Simulation summary

According to HSE06-D3(BJ)//r2SCAN+rVV10, the reaction (O)2HfCl2* + H2O → (O)2HfCl(OH)* + HCl (co-reactant's ligand exchange; following O-H* + HfCl4 → O-HfCl3* + HCl and then O-H* + O-HfCl3* → (O)2HfCl2* + HCl; the grafted Hf is bonded to two O and one OH of the surface) on OH-covered a-SiO<sub>2</sub> with 4.1 OH nm⁻² (1.45 nm² surface cell) (remark: r2SCAN+rVV10 missed its lab check on barriers; no saddle was found; one patch of a glass that a learned potential made) has a surface reaction barrier from the adsorbed reactant, E<sub>act</sub> of 1.47 eV. At the r2SCAN+rVV10 level, the etch step (*Si)GeHCl2 + HCl(g) → *SiH + GeHCl3(g) (HCl breaking the last Ge-Si back bond) on Si(111) surface with each topmost Si atom bonded to one H atom (1.15 nm² surface cell) (remark: this method missed its lab check on barriers) shows an E(TS) − E(adsorbed reactants) of 1.95 eV, a saddle-point energy relative to the separated-reactant asymptote of 1.70 eV and an E(TS) − E(adsorbed products) of 2.01 eV. At the optB88-vdW//r2SCAN+rVV10 level, the reaction O-H* + Mo(PhEt)2 → O-Mo(PhEt)(PhEt·H)* (Mo(PhEt)2 = bis(ethylbenzene)molybdenum) on amorphous Al2O3 with 7.2 OH per nm² (2.22 nm² cell) (remark: r2SCAN+rVV10 missed its lab check on barriers; a lower path may exist; one patch of a glass that a learned potential made; other bonds change too; the slab has a lower form) shows an E<sub>TS</sub> − E<sub>IS</sub>, with the adsorbed state as initial state (IS) of 1.35 eV and a ΔE‡ relative to the separated reactants of 0.03 eV. At the ωB97M-V//r2SCAN+rVV10 level, the reaction N-H* + Hf(MeCp)2Me(OMe) → N-Hf(MeCp)2Me* + MeOH (Hf(MeCp)2Me(OMe) = methoxo(methyl)bis(methylcyclopentadienyl)hafnium) on amorphous Si3N4 with 4.3 NH2 and 4.3 NH per nm² (1.16 nm² cell) (remark: r2SCAN+rVV10 missed its lab check on barriers; its edge-sharing tetrahedra may be unusually reactive; one patch of a glass that a learned potential made; the slab has a lower form) shows an E<sub>TS</sub> − E<sub>IS</sub>, with the adsorbed state as initial state (IS) of 0.99 eV and a ΔE‡ relative to the separated reactants of -0.18 eV. At the r2SCAN+rVV10 level, the reaction Cl* + H* → HCl(g) (recombinative desorption) at two bonded surface atoms (Si-Cl and Ge-H) on otherwise hydrogen-terminated Si(110) surface (1.25 nm² surface cell) (remark: this method missed its lab check on barriers) shows a forward activation energy of 2.44 eV, a reverse activation barrier measured from the adsorbed final state of 0.04 eV and an overall barrier height, largest energy difference between any state and a later, higher one, counting desorption of 2.69 eV. According to HSE06-D3(BJ)//r2SCAN+rVV10, the reaction O-H* + HfCl4 → O-HfCl3* + HCl (first ligand exchange) on hydroxylated m-HfO<sub>2</sub>(001) with 7.6 bridging OH groups per nm² (1.06 nm² surface cell) (remark: r2SCAN+rVV10 missed its lab check on barriers; a higher saddle may lie on the way; a lower path may exist; the saddle covers only a later part of the step) has a surface reaction barrier from the adsorbed reactant, E<sub>act</sub> of 1.48 eV, a ΔE<sub>TS</sub> with reactants at infinite separation as reference of -1.58 eV and a reverse activation barrier measured from the adsorbed final state of 0.66 eV.